Simulation summary

Within PBEsol, a (101) film of MgTi2Ir2 (about 11 Å thick (on the ordered crystal's own axes)) is found to have a density of states within about 0.2 eV of the Fermi energy of 0.759 states/eV per atom.

Within PBEsol, Mg substituting for Al (site 3 of 3) in InGa4Al3N8 (Cm) (1 in 9) is found to have an energy of substitution of 2.98 eV.

BaSrPt2Ga2 (P-3m1) was studied in OFR2 (remark: doubtful: it includes the strain energy of another functional's geometry), where its formation enthalpy equals -0.82 eV/atom.

Y2CoAl(1 1 0) (P4/mmm) (t_film = 9.6 Å) was studied in r²SCAN, where its density of states within about 0.2 eV of the Fermi energy equals 0.642 states/eV per atom, its spin polarization near the Fermi level equals -15.75 % and its highest spin magnetic moment among all atomic sites equals 1.645 Bohr magnetons.